Computed values

Crystal  Space group  Case  Method  Remark  Calculated band gap [eV]  observed
wurtzite MgTe  No. 186  pressure: 1 GPa  DFT-HSE06  -  3.43  MgTe (β, wurtzite, P63mc) at ambient pressure: band gap = 3.49 eV (direct)
IrZn2  No. 189  -  DFT-HSE06  -  0.00  IrZn2 (phase not stated): band gap = 0 eV (a metal, no gap)
Sr2LaNbO6  No. 12  in the Ba2LaNbO6 lattice  DFT-r2SCAN  -  3.57  -
Al2SeSCl2  P-1  -  r2SCAN+D3(BJ)  -  4.08  -
Ca4N4SeS  C2  -  HISS  doubtful  0.58  -
Pb4CGe3  P-4m2  +3% biaxial strain in the (001) plane  HSEsol  -  0.00  -
TiRuPtAl  No. 216  -  MS2  -  0.00  -
VFeCoGa  F-43m  +0.8% biaxial strain in the (001) plane  PBEsol+DMFT  -  0.00  -
Zn3S2Te  No. 186  -  DFT-r2SCAN  -  0.75  -
Cu2FeBr4  No. 121  -  DFT-HSE06  -  2.77  -
NbAu4  No. 87  uniaxial strain ∥ [001]: -1.6%  TM  -  0.00  -
TiMoGe2  No. 44  -  DFT-r2SCAN  -  0.00  -
V2Mo  No. 164  -  SCAN  -  0.00  -
alpha-AgGaO2  R-3m  -  DFT-HSE06  -  2.03  band gap = 2.38 eV (α, delafossite)
MgSc2Pd3  No. 123  uniaxial strain ∥ [110]: +3.6%  DFT-HSE06  -  0.00  -
HgSnSe  No. 67  under biaxial strain of +2% in the (001) plane, other dimensions fixed  HISS+SOC  -  0.00  -
InAl3P4  P-4m2  at 2 GPa  PBE0-1/3  -  3.30  -
Ba2CdIn  Fm-3m  -  DFT-HSE06  -  0.00  -
MgIn2SnN4  No. 121  in the MgGa2SnN4 lattice  evGW0@r2SCAN  -  1.89  -
BeCd2O3  No. 44  (001) in-plane biaxial strain of -2.4%  mBJ  -  2.17  -
Sr3Fe2O5  No. 71  pressure: 2 GPa  DFT-HSE06  doubtful  1.05  -
Pd9Cd2In  No. 164  -  HSE12  -  0.00  -
Ag5In  No. 189  -  DFT-HSE06  -  0.00  -
AgAuGa2Se4  No. 10  -  DFT-HSE06  -  3.05  -
La4YLiS8  No. 82  -  DFT-HSE06  -  2.78  -
BSi2As  I-42d  +1.5% biaxial strain in the (001) plane, other dimensions held  DFT (LDA)  doubtful: the gap is so narrow that the bands may be crossed or inverted  0.03  -
TlInSeBr6  No. 82  -  GW (G₀W₀@HSE06)  -  3.10  -
YSc3In2N6  P3m1  +1.5% biaxial strain in the (10-10) plane  DFT-HSE06  -  1.45  -
Sn6Se5Te  No. 12  -  BLYP  doubtful: the gap is so narrow that the bands may be crossed or inverted  0.13  -
Ta3Mo3Sb2  No. 155  in the V3Mo3Sb2 lattice  HISS  -  0.00  -
BaZnF4  Cmcm  -  DFT-HSE06  -  6.92  -
Si3GeSn2  No. 119  under biaxial strain of +3% in the (001) plane, other dimensions fixed  DFT-PBEsol  -  0.00  -